Computed values

Q: What does RPBE on r2SCAN+rVV10 geometries give for a shorted capacitor of polar (Pca21) HfO2 (001) between Mo(110) electrodes (8 cation planes thick, bcc Mo strained to fit the film, abrupt single-domain model, polarization counted from cubic fluorite, with 1/2 O removed for each outermost cation at its top interface, polarized away from the top interface) (remark: not checked against measurements)?
A: The E_z in the film (+z along the out-of-plane polarization) is 4.3 MV/cm.

Q: What does ωB97M-V//ωB97X-D3(BJ) give for the bimolecular gas-phase abstraction step CF₃ + Ta(CH₃)₃Cl₂ → CHF₃ + Ta(CH₂)(CH₃)₂Cl₂?
A: The ratio of the Eckart tunneling-corrected to the uncorrected rate constant for the highest TS at 100 °C is 6.8, the ratio of the Eckart tunneling-corrected to the uncorrected rate constant for the highest TS at 200 °C is 3.3, the ratio of the Eckart tunneling-corrected to the uncorrected rate constant for the highest TS at 300 °C is 2.3 and the ratio of the Eckart tunneling-corrected to the uncorrected rate constant for the highest TS at 400 °C is 1.8.

Task: estimate the HSE06 ΔSCF on r2SCAN geometries result for the O atom (of those within 4 Å) whose 1s level changes most at an O vacancy (charge +2) in amorphous In-Ga-Zn-O (In:Ga:Zn = 4:1:1) (remark: not checked against measurements; a learned potential made the glass; without the cell's charged background, about 0.2 eV higher per unit of positive charge; some sites include a lasting rearrangement of the glass).
Answer: ΔE_B(O 1s) relative to the O average in the defect-free film (mean of 31 sites) 0.37 eV, lowest O 1s core-level shift among 31 sites, relative to the mean O 1s binding energy of the defect-free film -0.76 eV, O 1s core-level binding energy shift relative to the O average in the defect-free film (maximum over 31 sites) 1.10 eV, O 1s core-level binding energy shift relative to the O average in the defect-free film, averaged over the 5 sites bonded to 2 In and 1 Ga 0.51 eV, O 1s XPS binding-energy shift from the element's average in the defect-free film (mean over the 4 sites with a bonding environment of 2 In, 1 Ga and 1 Zn) 0.73 eV and mean O 1s core-level binding-energy shift over the 5 sites bonded to 3 In (relative to the O mean in the defect-free film) 0.10 eV

Q: What does DFT (r2SCAN) give for the complex formed by a strontium substitutional on zirconium and a vacancy on the oxygen sublattice in baddeleyite (ZrO₂) (global-minimum configuration found for each charge state) (remark: the supercell may bias an open shell's anisotropy; not checked against measurements)?
A: The lowest eigenvalue of the elastic dipole tensor in charge state -1, with the Fermi level at the VBM (positive for lattice expansion) is 4.9 eV, the intermediate principal value of the force dipole tensor (elastic dipole, positive for dilation of the crystal) in the -1 charge state, E_F at the valence band top is 10.3 eV and the largest principal value of the elastic dipole tensor in charge state -1 with the Fermi level at the VBM (positive for lattice expansion) is 16.8 eV.

Task: estimate the DFT (r2SCAN) result for an O atom (bonded to 1 In and 2 Ga; 2.56 Å from the defect) at interstitial H (charge -1; as a hydroxyl; nearest metals Ga at 2.4 Å, Zn at 2.5 Å, In at 2.6 Å, In at 2.8 Å and In at 2.9 Å) in amorphous In-Ga-Zn oxide (In:Ga:Zn = 3:1:1) (remark: not checked against measurements; a learned potential made the glass; it may ionize in a larger cell; metals trap two of the electrons, and in HSE06 such forms are almost never as stable as charge +1; includes a lasting rearrangement of the glass; without the cell's charged background, about 0.2 eV higher per unit of positive charge; with the core hole its sign may differ).
Answer: initial-state O 1s binding energy relative to the average for oxygen in the defect-free film 0.49 eV and initial-state chemical shift of the O 1s XPS binding energy from the same atom's defect-free value 0.13 eV

Task: estimate the DFT (r2SCAN) result for O vacancy near the amorphous ZrO₂/amorphous Al₂O₃ interface (within a-ZrO₂, 0.6 Å beyond interface 1, first shell of 3 Zr) (remark: one site in one model; not converged with the cell's size; a lower structure may be missing; the same calculation in HSE06 missed its lab check).
Answer: disproportionation energy U_eff for 2 D^q → D^(q+1) + D^(q−1), q = +1 0.06 eV

Task: estimate the PBEsol ΔSCF on HSE06 geometries result for a Ga atom (bonded to 1 H at 1.81 Å and 4 N at 1.97 to 2.02 Å; bonded to the added H; 4.0 Å into the GaN from the interface at the N face (000-1) of GaN) at interstitial H (charge -1; 4.7 Å into the GaN from the interface at the N face (000-1) of GaN) in a stack of GaN with Si₃N₄ films on its polar faces (remark: atoms' shifts narrowly missed their lab check; one small model of the interface).
Answer: E_B(Ga 2p, with defect) − E_B(Ga 2p, same atom without defect) -0.68 eV, Ga 2p binding-energy shift excluding final-state screening, vs. the same atom with no defect -0.65 eV and final-state relaxation contribution to the Ga 2p BE shift vs. the same atom with no defect -0.03 eV

Task: estimate the ωB97M-V/SMD//B3LYP-D4 result for F⁻-mediated splitting of Ge(OH)₃-OGe(OH)₃ (GeO₂ model cluster) at its Ge–O bond under aqueous conditions (associative pathway, 6 additional explicit waters, etchant concentration 1 mol/L) (remark: this method missed its lab check).
Answer: G_rel of the reactant complex (RC) at 25 °C, with the infinitely separated reactants set to zero -6.6 kJ mol⁻¹, free energy of the Ge–F bond-forming transition state TS1 relative to the isolated reactants at 25 °C 7.3 kJ mol⁻¹, Gibbs energy of the addition intermediate at 25 °C measured from the isolated reactants -21.6 kJ mol⁻¹, free energy of the second transition state (Ge–O bond breaking) relative to the isolated reactants at 25 °C 35.8 kJ mol⁻¹ and Gibbs free energy of the product complex relative to the separated reactants at 25 °C -4.5 kJ mol⁻¹

Task: estimate the DFT (r2SCAN) result for ZnO [No. 186] (wurtzite-type, equal biaxial tensile strain parallel to (0001), out-of-plane lattice parameter optimized).
Answer: mean in-plane Cauchy stress at a biaxial strain of 0.8% 1.83 GPa, mean in-plane Cauchy stress at a biaxial strain of 2% 4.23 GPa, mean in-plane Cauchy stress at a biaxial strain of 4% 7.86 GPa, mean in-plane Cauchy stress at a biaxial strain of 5% 9.33 GPa, mean in-plane Cauchy stress at a biaxial strain of 5.5% 9.83 GPa and mean in-plane Cauchy stress at a biaxial strain of 6% 10.2 GPa

Q: What does r2SCAN+rVV10 give for the removal of one surface atom as GaCl3(g) on GaN(101̄0) slab, initially bare, with Cl surface coverage of 8.1 atoms per square nanometre (0.99 nm² slab cell) (remark: not checked against measurements; a rebuilt layer, which a real surface needn't reach; an upper bound)?
A: The removal energy at the easiest site found, with any ligands taken from the surface is 3.06 eV.

Task: estimate the DFT (r2SCAN) result for As substituting for Si at the coincidence interface of B20 CoSi(001) with Ti(0001) (substituting on the most compressed Si site, one solute atom per 1.15 nm², matched at 6:15 surface cells, rotated by 0°, Ti strained by 3.4% and -0.5%) (remark: not checked against measurements; an idealized interface, with no sites tried inside the Ti; the partner has distorted; r2SCAN probably overstates its magnetism; a lower structure may exist; a lower, rearranged form isn't counted; may not be fully relaxed; the host has moments that may be an artifact; the interface was relaxed in a higher electronic state).
Answer: segregation energy relative to a substitutional site in bulk CoSi (negative = favorable segregation) -0.12 eV

Q: What does PBEsol ΔSCF on r2SCAN+rVV10 geometries give for an N atom (in C8H24N4Ta; bonded to 2 C and Ta, and to Hf of the surface) of the adsorbed product of the step O-H* + Ta(NMe2)5 → O-Ta(NMe2)4* + HNMe2 on hydroxylated (1̄11) facet of m-HfO₂ bearing 2.3 terminal and 2.3 bridging OH groups plus 2.3 adsorbed H₂O per nm² (areal coverage of 0.76 per square nanometer) (remark: its lab check passed, but had no case like this; the product may have lower forms)?
A: The N 1s binding energy (referenced to the vacuum level of the adsorbate-free surface, calibrated to one measured line) is 402.57 eV.

Q: What does r2SCAN on HSE06 geometries give for the complex formed by an aluminum substitutional on lanthanum and an yttrium substitutional on lanthanum in hexagonal La₂O₃ (charge +1, spin 1/2, about C1 symmetry, nucleus: O with 1 Y at 2.30 Å, 3 La at 2.41 to 2.50 Å and 1 O at 2.47 Å, 2.47 Å from the atom with the most spin) (remark: a lower, rearranged state exists)?
A: The oxygen-17 quadrupole coupling constant (QCC) is -3.92 MHz and the atomic spin population (Voronoi partitioning) is 0.233 electrons.

Q: What does LAK on r2SCAN geometries give for an O atom (bonded to 2 Ga and 1 Zn; 3.44 Å from the defect) at an O vacancy with one H 3.9 Å away (charge -1; as H on metal; the missing O was bonded to 3 Ga; the metals nearest to the vacant site are Ga at 1.3 Å, Ga at 1.5 Å, Zn at 1.8 Å, Zn at 3.2 Å and Zn at 3.3 Å) in amorphous Ga-Zn mixed oxide with a molar Ga-to-Zn ratio of 1:1 (remark: such values missed their lab check; a learned potential made the glass; metals trap two of the electrons)?
A: The ¹⁷O NMR quadrupolar coupling parameter C_Q is 3.70 MHz.

Q: What does optB88-vdW on rev-vdW-DF2 geometries give for an ordered monolayer of the carboxylic acid C19H38O2 (R-COOH → RCOO* + ½ H2, R = octadecyl) on bare NiAl(110) (3.46 molecules per nm², 2 per cell) (remark: not checked against measurements; noisy by about 0.05 eV)?
A: The φ (uncoated substrate) is 4.88 eV.

Q: What does DFT (r2SCAN) give for an O atom (bonded to 4 Zn; 2.64 Å from the defect) at an O vacancy with one H 2.6 Å away (charge -1; as H on metal; the missing O was bonded to 4 Zn; the metals nearest to the vacant site are Zn at 1.5 Å, Zn at 1.6 Å, Zn at 1.8 Å, Zn at 2.1 Å and Zn at 3.5 Å) in amorphous Ga-Zn oxide (Ga:Zn = 1:2) (remark: not checked against measurements; a learned potential made the glass; metals trap two of the electrons, and in HSE06 such forms are almost never as stable as charge +1; without the cell's charged background, about 0.2 eV higher per unit of positive charge; with the core hole its sign may differ)?
A: The initial-state O 1s binding energy relative to the average for oxygen in the defect-free film is 0.04 eV and the initial-state chemical shift of the O 1s XPS binding energy from the same atom's defect-free value is -0.06 eV.

Task: estimate the r2SCAN+rVV10 result for BN [No. 194] (layered hexagonal polymorph under tensile loading along [21̄1̄0], other stresses relaxed) (remark: past the first instability in r2SCAN+rVV10).
Answer: true axial stress σ_t under 25% tensile strain 111.5 GPa, true axial stress σ_t under 27.5% tensile strain 113.8 GPa, true axial stress σ_t under 30% tensile strain 115.1 GPa, true axial stress σ_t under 32.5% tensile strain 116.2 GPa, true axial stress σ_t under 35% tensile strain 116.6 GPa and true axial stress σ_t under 37.5% tensile strain 116.8 GPa

Task: estimate the DFT (PBEsol) result for Hf₀.₅Zr₀.₅O₂:(Mg,Ta) in the polar Pca2₁ phase, on 6.25% and 12.5% of cation sites respectively (stress-free, one SQS (Hf₁₃Zr₁₃Ta₄Mg₂O₆₄), homogeneous switching, polar layers become spacers and spacers become polar) (remark: the same calculation in r2SCAN+rVV10 missed its lab check; another path to the same state is lower; real films switch at far lower fields).
Answer: E_c,int from the path's maximum slope, forward direction 11.8 MV/cm and intrinsic E_c from the steepest slope of the path (backward) 11.1 MV/cm

Task: estimate the RPBE//rev-vdW-DF2 result for Al(CH₃)₂* + NiCl₂* -> Al(CH₃)₂Cl* + NiCl* on Al-terminated Ni₂Al₃ (101̄1) (remark: this method puts whole depositions too far uphill).
Answer: Δ_rE for separately adsorbed species -0.15 eV

Q: What does rev-vdW-DF2 give for the elementary step *CH₂N → *CH₂ + *N on the Ni/Si-terminated (010) facet of NiSi in the cell setting with b < a < c?
A: The breaking C-N bond distance at the TS is 2.27 Å, the ν_imag of the transition state (magnitude, slab frozen) is 334 cm⁻¹, the transition-state net Bader charge of the adsorbate is -2.27 e and the ΔE_ZPE‡ for the forward reaction is -0.12 eV.

Q: What does transition-state theory with Eckart tunneling on CCSD(T)//ωB97X-D3(BJ) give for the abstraction Ti(CH₃)Cl₃(g) + Cl(g) → Ti(CH₂)Cl₃(g) + HCl(g) (remark: not checked against measurements; its basis overbinds saddles with such heavy atoms, so the barrier is probably too low)?
A: The log₁₀ of the second-order rate constant (cm³ molecule⁻¹ s⁻¹) in the infinite-pressure limit at 100 °C is -12.3, the log₁₀ of the second-order rate constant (cm³ molecule⁻¹ s⁻¹) in the infinite-pressure limit at 200 °C is -12.2, the log₁₀ of the second-order rate constant (cm³ molecule⁻¹ s⁻¹) in the infinite-pressure limit at 300 °C is -12.1 and the log₁₀ of the second-order rate constant (cm³ molecule⁻¹ s⁻¹) in the infinite-pressure limit at 400 °C is -12.0.

Task: estimate the PBEsol ΔSCF on r2SCAN+rVV10 geometries result for an O atom (in C5H12CuNO; bonded to C and Cu; accepting an H bond from O) of the adsorbed product of the step O-H* + Cu(dmap)2 → O-Cu(dmap)* + Hdmap (dmap = 1-dimethylamino-2-propoxo) on (101) face of alpha-cristobalite SiO₂ carrying 4.9 hydroxyls per square nanometre as single silanols (areal coverage of 0.61 per square nanometer) (remark: not checked against measurements; the product may have lower forms).
Answer: O 1s BE shift from O with 2 bonded H neighbors in H₂O vapor -2.69 eV

Task: estimate the LAK on r2SCAN geometries result for an O atom (bonded to 1 In and 2 Ga at 1.86 to 2.24 Å) in amorphous In-Ga-Zn-O (In:Ga:Zn = 1:3:2) (defect-free, melt-quenched sample 8) (remark: such values missed their lab check; a learned potential made the glass).
Answer: ¹⁷O NMR quadrupolar coupling parameter C_Q 3.44 MHz

Q: What does BEEF-vdW + harmonic transition-state theory on rescaled rev-vdW-DF2 geometries and vibrations give for outward diffusion of nitrogen at the Si/Ti-terminated C54-TiSi₂(131) surface (a < b < c convention, 1.4 N nm⁻², emergence from the most stable subsurface site at depth ≤ 2.15 Å to the most stable surface site) (remark: not checked against measurements; almost no barrier, so only a formal rate)?
A: The lg(k/s⁻¹) at 200 °C is 13.0, the lg(k/s⁻¹) at 300 °C is 13.1 and the lg(k/s⁻¹) at 400 °C is 13.1.